HSE run on baddeleyite (ZrO2), Sr_Zr-N_O associate, charge +2, spin 1/2, on the O site with 3 Zr at a mean 2.09 Å, about C1 symmetry, nucleus: Sr with 7 O at 2.28 to 3.05 Å, part of the defect, 3.39 Å from the atom with the most spin (remark: the isotropic part lacks core polarization) finished: ⁸⁷Sr Fermi contact constant a = -0.34 MHz, axial hyperfine constant b(⁸⁷Sr) (with A∥ = a + 2b) = -0.16 MHz
DD-PBE0 on HSE06 geometries run on tetragonal SrTiO3 (space group I4/mcm), Rh on Ti's site, charge +1, spin 1, about C1 symmetry, nucleus: Sr with 12 O at 2.66 to 2.86 Å, 3.38 Å from the atom with the most spin (remark: some of the distortion may be the host's own; the isotropic part lacks core polarization) finished: ⁸⁷Sr Fermi contact constant a = -0.98 MHz, axial hyperfine constant b(⁸⁷Sr) (with A∥ = a + 2b) = -0.26 MHz